First-principles data

the reaction AlH3* → AlH2* + H* on Ru(0001) by harmonic transition-state theory on RPBE//rev-vdW-DF2 → log₁₀ of the forward rate constant kf (s⁻¹) at 200 °C 13.0, log₁₀ of the forward rate constant kf (s⁻¹) at 300 °C 13.1, log₁₀ of the forward rate constant kf (s⁻¹) at 400 °C 13.1, log10 of the reverse reaction rate per site in s⁻¹ at unit coverages and 300 °C 12.8, log10 of the probability of reaction per surface impingement from the gas at 300 °C 0.0
SiCl3* → SiCl2* + Cl* on Mo(321) by harmonic transition-state theory on optB88-vdW//rev-vdW-DF2 (remark: the same calculation in rev-vdW-DF2 missed its lab check on barriers; a reactant or product has no intact minimum; further bonds break past the saddle) → log₁₀ of the forward rate constant kf (s⁻¹) at 200 °C 12.0, log₁₀ of the forward rate constant kf (s⁻¹) at 300 °C 12.1, log₁₀ of the forward rate constant kf (s⁻¹) at 400 °C 12.2
cyclo[CCCH2CH2CCCH2CH]* + * → cyclo[CCCH2CHCCCHCH2]* + H* over Ir(211) by harmonic transition-state theory on RPBE//rev-vdW-DF2 → log₁₀ of the forward rate constant kf (s⁻¹) at 200 °C 4.5, log₁₀ of the forward rate constant kf (s⁻¹) at 300 °C 6.0, log₁₀ of the forward rate constant kf (s⁻¹) at 400 °C 7.0, log10 of the reverse reaction rate per site in s⁻¹ at unit coverages and 300 °C 4.2
the reaction CH3N(C)CH* → CH3NCH* + C* on Rh(111) by harmonic transition-state theory on r²SCAN+rVV10//rev-vdW-DF2 (remark: the same calculation in rev-vdW-DF2 missed its lab check on barriers; the slab's lower magnetic state isn't used) → log₁₀ of the forward rate constant kf (s⁻¹) at 200 °C 5.6, log₁₀ of the forward rate constant kf (s⁻¹) at 300 °C 6.9, log₁₀ of the forward rate constant kf (s⁻¹) at 400 °C 7.8, log10 of the reverse reaction rate per site in s⁻¹ at unit coverages and 300 °C 0.4